Simulation summary

KNaN2Cl (C2/m) was studied in PET-MAD-S 1.6 (machine-learned potential), where its V/N equals 19.9 Å³/atom.